DFT results

SevenNet-0 (machine-learned potential) run on In5Ga2PAs6 [#160], biaxial ε_∥ = -1.5%, (0001) plane finished: average volume per atom = 26.9 Å³/atom
GGA-PBEsol run on GeSb2Se4 [#166], biaxial ε_∥ = -0.75%, (0001) plane finished: energy relative to the unstrained structure = 0.065 meV per atom, mean in-plane stress σ_∥ (positive = tensile) = -0.094 GPa
SevenNet-l3i5 (machine-learned potential) run on Ba3HfTi2O9 [#123], +6.75% shear, axes [100] and [001] finished: energy relative to the unstrained structure = 13.44 meV per atom, σ_shear = 6.730 GPa
WC run on MnMoGa2 [P21/m] finished: net magnetization = 0.60 Bohr magnetons per atom